Calculated properties

At the HSE06 on r2SCAN+rVV10 geometries level, monoclinic Hf₀.₅Zr₀.₅O₂ (P21/c) alloyed with Sn at 6.25% of the metal sites (clamped to the polar phase's (001) plane at -2% biaxial strain, in its own lowest orientation, one quasi-random Hf15Zr15Sn2O64 cell) (remark: not checked against measurements) shows a ΔE relative to the polar Pca2_1 film of -51.0 meV per formula unit.

At the DFT-LDA level, tetragonal (P42/nmc) Hf₀.₅Zr₀.₅O₂ with uncompensated O vacancies on 1.56% of the O sites (clamped to the polar phase's (001) plane at 0% biaxial strain, in its own lowest orientation, one quasi-random Hf16Zr16O63 cell) (remark: the same calculation in r2SCAN+rVV10 missed its lab check) shows a ΔE relative to the polar Pca2_1 film of 48.2 meV per formula unit.

According to r²SCAN, Ca-doped polar orthorhombic HfO₂ (Pca2₁) with Ca on 6.25% of cation sites and charge-compensating vacancies on 3.12% of O sites (clamped to the polar phase's (111) plane at +2% biaxial strain, in its own lowest orientation, one quasi-random Hf30Ca2O62 cell) (remark: not checked against measurements) has a ΔE relative to the polar Pca2_1 film of 0.0 meV per formula unit.

At the r²SCAN level, antipolar orthorhombic Pbca Hf₀.₅Zr₀.₅O₂ with a barium cation fraction of 3.12% and a compensating oxygen-vacancy concentration of 1.56% of O sites (clamped to the polar phase's (001) plane at -1% biaxial strain, in its own lowest orientation, one quasi-random Zr16Hf15BaO63 cell) (remark: not checked against measurements) shows a ΔE relative to the polar Pca2_1 film of -19.7 meV per formula unit.

At the r²SCAN level, polar orthorhombic (Pca21) Hf0.5Zr0.5O2 with Y on 12.5% of the cation sites and compensating vacancies on 3.12% of the O sites (clamped to the polar phase's (001) plane at 0% biaxial strain, in its own lowest orientation, one quasi-random Hf14Zr14Y4O62 cell) (remark: not checked against measurements) shows a ΔE relative to the polar Pca2_1 film of 0.0 meV per formula unit.

At the r2SCAN+rVV10 level, Be-doped polar orthorhombic HfO₂ (Pca2₁) with Be on 3.12% of cation sites and charge-compensating vacancies on 1.56% of O sites (clamped to the polar phase's (111) plane at -2% biaxial strain, in its own lowest orientation, one quasi-random Hf31BeO63 cell) (remark: not checked against measurements) shows a ΔE relative to the polar Pca2_1 film of 0.0 meV per formula unit.

At the GGA-PBEsol level, antipolar orthorhombic (Pbca) HfO2 with Y on 6.25% of the cation sites and compensating vacancies on 1.56% of the O sites (clamped to the polar phase's (001) plane at -3% biaxial strain, in its own lowest orientation, one quasi-random Hf30Y2O63 cell) (remark: not checked against measurements) shows a ΔE relative to the polar Pca2_1 film of -77.7 meV per formula unit.

According to DFT-LDA, antipolar orthorhombic Pbca Hf₀.₅Zr₀.₅O₂ with a magnesium cation fraction of 6.25% and a compensating oxygen-vacancy concentration of 3.12% of O sites (clamped to the polar phase's (111) plane at +2% biaxial strain, in its own lowest orientation, one quasi-random Hf15Zr15Mg2O62 cell) (remark: not checked against measurements) has a ΔE relative to the polar Pca2_1 film of -6.2 meV per formula unit.

At the GGA-PBEsol level, antipolar orthorhombic (Pbca) HfO2 with La on 6.25% of the cation sites and compensating vacancies on 1.56% of the O sites (clamped to the polar phase's (111) plane at -1% biaxial strain, in its own lowest orientation, one quasi-random Hf30La2O63 cell) (remark: not checked against measurements) shows a ΔE relative to the polar Pca2_1 film of -7.9 meV per formula unit.

According to GGA-PBEsol, HfO₂:Nd (6.25 cat%) in the monoclinic P21/c phase with compensating V_O on 1.56% of sites (clamped to the polar phase's (001) plane at 0% biaxial strain, in its own lowest orientation, one quasi-random Hf30Nd2O63 cell) (remark: not checked against measurements) has a ΔE relative to the polar Pca2_1 film of -31.9 meV per formula unit.

According to GGA-PBEsol, substoichiometric antipolar Pbca ZrO₂ missing 3.12% of its oxygen atoms, with the vacancies uncompensated (clamped to the polar phase's (111) plane at +2% biaxial strain, in its own lowest orientation, Zr32O62 cell) (remark: not checked against measurements) has a ΔE relative to the polar Pca2_1 film of -2.8 meV per formula unit.

According to GGA-PBEsol, P42/nmc tetragonal HfO₂, Gd on 6.25% of cation sites, compensating O vacancies on 1.56% of O sites (clamped to the polar phase's (111) plane at +1% biaxial strain, in its own lowest orientation, one quasi-random Hf30Gd2O63 cell) (remark: the same calculation in r2SCAN+rVV10 missed its lab check; the tetragonal cell is distorted, and is tetragonal only on average) has a ΔE relative to the polar Pca2_1 film of 23.8 meV per formula unit.

At the r²SCAN level, vacancy-compensated N-doped HfO₂ (monoclinic, P21/c) with 3.12% N on anion sites and 1.56% vacancies on O sites (clamped to the polar phase's (001) plane at -2% biaxial strain, in its own lowest orientation, Hf32O61N2 cell) (remark: not checked against measurements) shows a ΔE relative to the polar Pca2_1 film of -56.5 meV per formula unit.

At the DFT-LDA level, P42/nmc tetragonal Hf₀.₅Zr₀.₅O₂, Gd on 12.5% of cation sites, compensating O vacancies on 3.12% of O sites (clamped to the polar phase's (001) plane at 0% biaxial strain, in its own lowest orientation, one quasi-random Hf14Zr14Gd4O62 cell) (remark: the same calculation in r2SCAN+rVV10 missed its lab check; the tetragonal cell is distorted, and is tetragonal only on average) shows a ΔE relative to the polar Pca2_1 film of -21.3 meV per formula unit.